First-principles data

Formula, Space group, Theory, Result
trigonal NbVSnC, P-3m1, DFT (r2SCAN), G 79 GPa; elastic modulus (E) 202 GPa
SiPN3, P21, r2SCAN+rVV10, G 116 GPa; elastic modulus (E) 274 GPa
trigonal Ni4Ta2O9, P-3c1, DFT (r2SCAN), largest atomic magnetic moment 1.63 μ_B; spontaneous magnetization 0.00 T; energy gain of the FM state over the most stable alternative spin configuration -13 meV per magnetic atom
rhombohedral Ra2NF, R-3m, DFT (r2SCAN), E_form -1.75 eV per atom